Computed values

crystal  space group  case  method  remark  result
Ca3Ru2O7  Cmc21  (100) surface  DFT (r2SCAN)  -  adsorption energy of H by r2SCAN -0.43 eV; adsorption energy of S by r2SCAN -0.01 eV; adsorption energy of H less that of S by r2SCAN -0.42 eV
titanium tantalum carbide Ti2Ta2C3  #166  (10-17)-oriented surface  DFT (r2SCAN)  on (10−17), with the saddle 0.63 eV below the gas  barrier to splitting gaseous H2O in r2SCAN 0.00 eV
monoclinic Cu2S3Si  -  (010)-oriented surface  DFT (r2SCAN)  -  surface energy 0.49 J/m²
mercury titanium nitride HgTi3N2  #194  -  DFT (PBEsol)  -  shear modulus 111 GPa; Young's modulus 278 GPa
ordered Hf0.5Ti0.5O2  #2  -  DFT (r2SCAN)  -  electron mass in the lightest direction 4.86 mₑ; electron mass in the heaviest direction 11.37 mₑ; density-of-states mass of the electrons 9.93 mₑ; electrons' distance to the next band at their edge 0.46 eV; electrons' least distance to the next band, among the states near their edge 0.01 eV; distance from the electrons' edge to the other spin's 0.00 eV
cobalt gallium boride Co10GaB3  #225  O_i  DFT (r2SCAN)  -  volume that one added O atom takes up 9.2 Å³; change of the cell's net moment with one O atom added 2.39 μB
LaFe2Ge2  I4/mmm  -  DFT (r2SCAN)  -  largest atomic moment 2.86 μB; magnetisation 0.69 T; size of the spin polarisation at Fermi level 42 %; lead of parallel spins over the best other order 12 meV per magnetic atom
Gd7GaMo12O48  Cm  -  DFT (r2SCAN)  the magnetic order is undecided  net magnetic moment 0.10 μB per atom
Fe4Ni intermetallic  #69  (011)-oriented surface  DFT (r2SCAN)  -  surface energy 2.46 J/m²
Al2B8Ba4Cl3NaO18  #102  -  r2SCAN+U ΔSCF, scaled to measurement  -  estimated energy of Ce³⁺'s lowest 4f-5d absorption 3.99 eV
wurtzite cobalt(II) oxide  #186  -  hybrid DFT (HSE06)  -  computed band gap 2.22 eV
lanthanum copper silicide LaCu5Si3  #63  (113)-oriented surface  DFT (r2SCAN)  on (113), N next to Cu and La, H to Cu and Si  energy of NH3's fragments side by side in r2SCAN -0.71 eV